Computed values

Ca$_3$In$_2$ (space group P4/mbm) was studied in r²SCAN, where its K$_0$ equals 32 GPa.
Ga4Al4N7As (space group Pm) (-1.6% uniaxial strain along [100]) was studied in PBE+D3(BJ), where its density of states within about 0.4 eV of the Fermi energy equals 0.051 states/eV per atom.